First-principles data

Crystal  Space group  Functional  Magnetic moment [μB per atom]
Nb2HSe4  P-6m2  r2SCAN meta-GGA  0.13